First-principles data

With PBEsol, we obtain for Cd3PbSe2Te2 in Amm2, no. 38 a hole effective mass (harmonic mean over directions) of 0.589 m₀, a G_H of 13.02 GPa, a modulus of elasticity (Hill average) of 35.19 GPa, a Poisson's ratio ν_H in the Hill approximation of 0.351 and a speed of sound (longitudinal, polycrystalline) of 3.004 km/s.

Calculations on TlLa2NaSeS3 in Pm, no. 6 with r2SCAN yield a hole effective mass (harmonic mean over directions) of 0.392 m₀ and a ΔH_mix relative to NaLa2TlSe4 (P2/m) and NaLa2TlS4 (P2/m) of 4.665 meV per atom.

Calculations on Al3GaS4I4 in Cm with LAK yield a hole effective mass (harmonic mean over directions) of 0.802 m₀.

Calculations on GaHg2CsSe4 in I222, no. 23 with PBEsol yield a hole effective mass (harmonic mean over directions) of 1.261 m₀, a G_H of 8.97 GPa, a modulus of elasticity (Hill average) of 22.82 GPa, a Poisson's ratio ν_H in the Hill approximation of 0.272 and a speed of sound (longitudinal, polycrystalline) of 2.170 km/s.

Calculations on AgAu3Hg4Se3S in P1 with r2SCAN (remark: doubtful: it relaxed to a cell whose proportions differ from the given one's by over 8%) yield a hole effective mass (harmonic mean over directions) of 0.392 m₀ and a ΔH_mix relative to AgAu3Hg4S4 (P-1) and AgAu3Hg4Se4 (P-1) of 2.335 meV per atom.

With r2SCAN, we obtain for ZrHfSi4C6 in Cm, no. 8 a hole effective mass (harmonic mean over directions) of 0.861 m₀, a G_H of 76.60 GPa, a modulus of elasticity (Hill average) of 202.8 GPa, a ΔH_mix relative to ZrSi2C3 (Imm2) and HfSi2C3 (Imm2) of 0.580 meV per atom, a Poisson's ratio ν_H in the Hill approximation of 0.324 and a speed of sound (longitudinal, polycrystalline) of 7.509 km/s.

Calculations on a sheet of SnO2 in P-3m1 (2 layers) with rev-vdW-DF2 (remark: doubtful) yield a hole effective mass (harmonic mean over directions) of 4.282 m₀.

With PBEsol+U+SOC, we obtain for InMoO4 in Cmmm, no. 65 a hole effective mass (harmonic mean over directions) of 1.407 m₀, a largest local magnetic moment (spin contribution) of 0.974 μB and a maximum on-site orbital magnetic moment (absolute value) of 0.045 μB.